crystal  symmetry  system  functional  remark  result
Ru3Co3Ge2Si4  Amm2, No. 38  neutral Co-on-Ru antisite defect (Co_Ru) (next to 4 Co, 2 Ge, 2 Ru and 6 Si), 36-atom host supercell  r²SCAN  -  density of states within about 0.4 eV of the Fermi level 0.286 states/eV per atom; spin polarisation near the Fermi level 41.09 %; net spin moment of the cell 9.84 μB; largest spin moment on one atom 1.080 μB
Ca2ZnNAs  P4/mmm, No. 123  -  LAK  -  density of states within about 0.4 eV of the Fermi level 0.074 states/eV per atom
Co5Te6  R-3  -  WC  -  density of states within about 0.4 eV of the Fermi level 0.779 states/eV per atom
A15 Nb3Pt  -  Pb dopant on a Nb site (Pb_Nb), 1 out of 24  optB88-vdW  -  density of states within about 0.4 eV of the Fermi level 1.002 states/eV per atom
Y8CP3Se3  R-3m  Zr substituting for Y (6-fold site), 1 in 16  OFR2  -  density of states within about 0.4 eV of the Fermi level 0.485 states/eV per atom
Ta5Nb5C2N3  P3m1, No. 156  -  GGA-PBEsol  -  density of states within about 0.4 eV of the Fermi level 0.383 states/eV per atom
SrCuBi  P4/nmm, No. 129  Y dopant on a Sr site (Y_Sr), 1 out of 8  r²SCAN  -  density of states within about 0.4 eV of the Fermi level 0.186 states/eV per atom
NaSr2Ta3O9  P-3m1, No. 164  neutral Ta vacancy (V_Ta) (site 1 of 2), 30-atom host supercell  GGA-PBEsol  -  density of states within about 0.4 eV of the Fermi level 0.384 states/eV per atom
TaNbCo5Ni  P4/mmm, No. 123  Cu dopant on a Co site (Cu_Co) (next to 8 Co and 4 Nb), 1 out of 20  r²SCAN  -  density of states within about 0.4 eV of the Fermi level 0.422 states/eV per atom; spin polarisation near the Fermi level -60.79 %; net spin moment of the cell 8.796 μB; largest spin moment on one atom 0.835 μB
Ni5GaSe8  I-4m2, No. 119  N dopant on a Se site (N_Se) (next to 1 Ga and 3 Ni), 1 out of 16  HSE12s  -  density of states within about 0.4 eV of the Fermi level 0.323 states/eV per atom
Ti2TaNbAl10Hg2  P4mm, No. 99  mid pair  BLYP  -  density of states within about 0.4 eV of the Fermi level 0.556 states/eV per atom
BaTa4O6  P4/mmm, No. 123  -  TM  -  density of states within about 0.4 eV of the Fermi level 0.205 states/eV per atom
MgPd6Ag5  C2/m, No. 12  -  HSEsol  -  density of states within about 0.4 eV of the Fermi level 0.276 states/eV per atom
MnPd2Au  P4/mmm, No. 123  neutral Pd vacancy (V_Pd), 32-atom host supercell  r2SCAN+rVV10  -  density of states within about 0.4 eV of the Fermi level 0.381 states/eV per atom; spin polarisation near the Fermi level -7.10 %; net spin moment of the cell 36.44 μB; largest spin moment on one atom 4.339 μB
orthorhombic YTiO3  -  W dopant on a Ti site (W_Ti), 1 out of 8  GGA-PBEsol  doubtful: the moment doesn't fit the electron count, so bands are partly filled on this k-mesh  density of states within about 0.4 eV of the Fermi level 0.408 states/eV per atom; spin polarisation near the Fermi level 45.41 %; net spin moment of the cell 4.352 μB; largest spin moment on one atom 0.616 μB
TaNb2VN4  P-6m2  W substituting for V, 1 in 4  r²SCAN  -  density of states within about 0.4 eV of the Fermi level 0.111 states/eV per atom